Computed values

Formula  Space group  System  Functional  Remark  Result
orthorhombic SrCu2O3 (strontium copper oxide)  Pmmn, orthorhombic  -  PBEsol  -  density of states N(E) averaged over approximately EF ± 0.4 eV 0.303 states/eV per atom
monoclinic ZrNbTe4 (zirconium niobium telluride)  C2/m, monoclinic  neutral Nb vacancy, 36-atom cell  HSE06+D3(BJ)  -  density of states N(E) averaged over approximately EF ± 0.4 eV 0.377 states/eV per atom
trigonal SnGe14C  P3m1, trigonal  neutral C self-interstitial, 48-atom cell  BEEF-vdW  -  density of states N(E) averaged over approximately EF ± 0.4 eV 0.098 states/eV per atom
hexagonal ZnPbTi4N2 (zinc lead titanium nitride)  P-6m2, hexagonal  neutral Ti vacancy (site 1 of 2), 32-atom cell  r²SCAN  -  density of states N(E) averaged over approximately EF ± 0.4 eV 0.568 states/eV per atom
tetragonal GdFeSi (gadolinium iron silicide)  P4/nmm, tetragonal  neutral Fe vacancy, 24-atom cell  r²SCAN  -  density of states N(E) averaged over approximately EF ± 0.4 eV 0.610 states/eV per atom; spin polarization around the Fermi energy -25.67 %; total magnetic moment per cell 80.05 μ_B; maximum local spin moment 7.380 μ_B
rhombohedral Hf2InN (hafnium indium nitride)  R-3m, rhombohedral  P on the N site, 1 in 7  r²SCAN+SOC  -  density of states N(E) averaged over approximately EF ± 0.4 eV 0.362 states/eV per atom
monoclinic Sn4Si4CGe7  Pm, monoclinic  -  PBEsol  -  density of states N(E) averaged over approximately EF ± 0.4 eV 0.095 states/eV per atom
tetragonal Ru-Sn compound RuSn2  I4/mcm, tetragonal  Mn on the Sn site, 1 in 16  r²SCAN  -  density of states N(E) averaged over approximately EF ± 0.4 eV 0.614 states/eV per atom; spin polarization around the Fermi energy 4.96 %; total magnetic moment per cell 3.62 μ_B; maximum local spin moment 4.192 μ_B
B2 CoFe  -  Os on the Fe site, 1 in 16  LDA  -  density of states N(E) averaged over approximately EF ± 0.4 eV 1.127 states/eV per atom; spin polarization around the Fermi energy -62.62 %; total magnetic moment per cell 68.92 μ_B; maximum local spin moment 2.696 μ_B
rock-salt indium(III) phosphide  Fm-3m, cubic  -  vdW-DF3-opt2  -  density of states N(E) averaged over approximately EF ± 0.4 eV 0.527 states/eV per atom
orthorhombic CrFe2AlB4 (chromium iron aluminum boride)  Pmmm, orthorhombic  Zn on the Al site, 1 in 4  r²SCAN  -  density of states N(E) averaged over approximately EF ± 0.4 eV 0.330 states/eV per atom; spin polarization around the Fermi energy 6.46 %; total magnetic moment per cell 13.11 μ_B; maximum local spin moment 1.562 μ_B
filled skutterudite LaRu4As12  Im-3  Ir substituting for Ru, 1 in 8  PBEsol  -  density of states N(E) averaged over approximately EF ± 0.4 eV 0.358 states/eV per atom
tetragonal BaMg4GeSi2  P4/mmm, tetragonal  -  LDA  -  density of states N(E) averaged over approximately EF ± 0.4 eV 0.183 states/eV per atom
rhombohedral MnNiSe3 (manganese nickel selenide)  R-3, rhombohedral  -  optB88-vdW  not the ground state  density of states N(E) averaged over approximately EF ± 0.4 eV 0.785 states/eV per atom; spin polarization around the Fermi energy -27.51 %; maximum local spin moment 2.224 μ_B
rhombohedral Pt-In compound Pt3In4  R-3m, rhombohedral  neutral antisite In on the Pt sublattice (next to 6 In and 2 Pt), 28-atom cell  r²SCAN+SOC  -  density of states N(E) averaged over approximately EF ± 0.4 eV 0.394 states/eV per atom
trigonal Ti8Si2C3N3  P-3m1, trigonal  -  WC  -  density of states N(E) averaged over approximately EF ± 0.4 eV 0.322 states/eV per atom
monoclinic La3Ni3Au3Sn5Sb  P2, monoclinic  far pair  PBEsol  -  density of states N(E) averaged over approximately EF ± 0.4 eV 0.415 states/eV per atom
Cu3Au-type Ni3In  -  -  HSE06  -  density of states N(E) averaged over approximately EF ± 0.4 eV 0.330 states/eV per atom; spin polarization around the Fermi energy -17.77 %; maximum local spin moment 0.570 μ_B
hexagonal ordered ScSe0.5S0.5  P6_3/mmc, hexagonal  -  MS-B86bl  -  density of states N(E) averaged over approximately EF ± 0.4 eV 0.381 states/eV per atom
hexagonal Ti4AlSiC2  P-6m2, hexagonal  -  PBEsol  -  density of states N(E) averaged over approximately EF ± 0.4 eV 0.388 states/eV per atom
hexagonal LaAuSi (lanthanum gold silicide)  P6_3mc, hexagonal  neutral La vacancy, 24-atom cell  HSE06  -  density of states N(E) averaged over approximately EF ± 0.4 eV 0.434 states/eV per atom
orthorhombic Ni-Cu-Al compound Ni2Cu5Al  Pbam, orthorhombic  neutral Cu vacancy (site 3 of 3), 32-atom cell  PBEsol  -  density of states N(E) averaged over approximately EF ± 0.4 eV 0.353 states/eV per atom
TaPd9Sb2  P4/mmm  neutral Sb vacancy, 24-atom cell  r²SCAN-L  -  density of states N(E) averaged over approximately EF ± 0.4 eV 0.448 states/eV per atom
Nb2CuZn3  P63/mmc  Li substituting for Zn, 1 in 18  HSE06  -  density of states N(E) averaged over approximately EF ± 0.4 eV 0.652 states/eV per atom